DFT results

Compound, Space group, System, Functional, Remark, Result
BiSb3Te6, Pm, -, PET-OMat-S+D3(BJ) (machine-learned potential), -, ΔHf -0.15 eV/atom
GeBi₂Te₄, R3m, "2D form, 1-layer-thick film", DFT (LDA), doubtful, VBM depth below vacuum 5.41 eV
CdMnTe₂, Cmmm, -, DFT (LDA), doubtful, max. atomic spin moment ms 4.550 Bohr magnetons
Zr4Pd2O, Fd-3m, "neutral H interstitial, 28-atom cell", DFT-PBEsol, -, largest atomic shift in the host crystal 0.048 Å
(110) HfCoSi surface, F-43m, 10.2 Å thin film, rev-vdW-DF2, -, electronic DOS in a window of about ±0.2 eV centered on the Fermi energy 0.899 states/eV per atom; max. atomic spin moment ms 0.000 Bohr magnetons
(001) YInN₂ surface, I4₁/amd, 7.0 Å thin film, WC, doubtful: it includes the strain energy of another functional's geometry, surface energy σ 1.15 J/m²
Mo₂SSe₂Te, P3m1, "neutral vacancy on the Se sublattice (VSe) (site 2 of 2), 24-atom simulation cell", PBE+D3(BJ), -, "avg. 1NN radial relaxation around the defect (+ outward, − inward) -0.042 Å; largest atomic shift in the host crystal 0.047 Å"
wolframite nickel tungsten oxide, -, "neutral W antisite on the Ni site (WNi), 24-atom simulation cell", DFT-PBEsol, "not the ground state; doubtful: the moment doesn't fit the electron count, so bands are partly filled on this k-mesh", total magnetic moment per cell 2.471 Bohr magnetons; max. atomic spin moment ms 1.228 Bohr magnetons